Simulation summary

According to DFT-LDA, SeTeW [P3m1] (remark: doubtful) has a DOS near E_F (about ±0.2 eV) of 0.268 states/eV per atom.
According to AM05, CdZnF4 [Cmmm] (-2% uniaxial strain along [100]) has a strain energy per atom of 1.736 meV atom⁻¹ and a uniaxial stress (tension positive) of -2.348 GPa.
According to SevenNet-0+D3(BJ) (machine-learned potential), F6Na2Pd [Fm-3m] (remark: without LO-TO splitting) has a highest optical phonon frequency at Γ of 603 cm⁻¹.
At the PET-OMat-S (machine-learned potential) level, Ca2CdGe [Fmmm] (uniaxial strain ε = +1% along [001]) shows a cell volume per atom of 25.9 Å³ per atom.